First-principles data

monoclinic AuAs2Te [P2/m] | r²SCAN | reflectance (450 nm): 75 % | reflectance (550 nm): 76 % | reflectance (633 nm): 79 % | reflectance (650 nm): 79 %
monoclinic Sc2W2Si2C [C2/m] | r²SCAN | resistivity times mean free path along worst axis: 43.0 ×10⁻¹⁶ Ω m²
Fe3CoAl4 [P4/mmm] | r²SCAN | plasma frequency: 2.74 eV | rms Fermi velocity: 3.96 ×10⁵ m/s | resistivity times mean free path: 27.4 ×10⁻¹⁶ Ω m² | lowest plasma frequency: 2.65 eV | highest plasma frequency: 2.79 eV | resistivity times mean free path along best axis: 24.2 ×10⁻¹⁶ Ω m²
orthorhombic RuIr3Cu2B3 [Amm2] | r²SCAN (remark: metallic, and in good metals electrons carry most of the heat) | bulk over shear modulus: 2.29 | longitudinal sound speed: 5.48 km/s | transverse sound speed: 2.88 km/s | mean sound speed: 3.22 km/s | Debye temperature: 429 K | minimum lattice thermal conductivity: 1.3 W/(m K)
calomel (HgCl) | r2SCAN+rVV10 | hole mass (in the ab plane): 0.81 m_e | hole mass (along c): 5.5 m_e
tetragonal YNbGe [P4/nmm] | r²SCAN | unscreened plasma energy of free electrons: 3.63 eV | least unscreened plasma energy over polarisations: 2.23 eV | lowest plasmon: 16.44 eV | sunlight absorbed by an opaque piece: 50 % | daylight through a 10 nm film: 23 % | width of hyperbolic range: 0.00 eV
monoclinic Rh4Si3P [Pm] | r²SCAN | absorption of a small sphere in water (400 to 700 nm): 7.8 μm²/μm³ | absorption of a small sphere in water (700 to 1350 nm): 4.6 μm²/μm³
monoclinic Ba3HfV2O9 [C2] | r2SCAN+U shifted to the HSE06 gap | refractive index at long wavelengths: 2.22 | electronic permittivity: 4.94 | refractive index at 589 nm: 2.33 | birefringence at long wavelengths: 0.035 | birefringence at 589 nm: 0.096 | onset of direct absorption at 1 per μm: 2.96 eV
monoclinic Zr2Te3 [P21/m] | r2SCAN+rVV10 | interband ε2 (3 eV): 9.7 | interband ε2 (5 eV): 9.2
hexagonal YIrAs [P-62m] | r²SCAN | reflectance (450 nm): 41 % | reflectance (550 nm): 45 % | reflectance (633 nm): 49 % | reflectance (650 nm): 49 %
Sr2MgAu4Ga3 [P-4m2] | r²SCAN | unscreened plasma energy of free electrons: 4.80 eV | least unscreened plasma energy over polarisations: 3.99 eV | lowest plasmon: 9.66 eV | plasmonic quality −ε1/ε2 at 633 nm: 0.91 | sunlight absorbed by an opaque piece: 31 % | daylight through a 10 nm film: 32 %
La4Cu3Sb8 [I-42m] | r2SCAN+rVV10 | formation energy: -0.89 eV per atom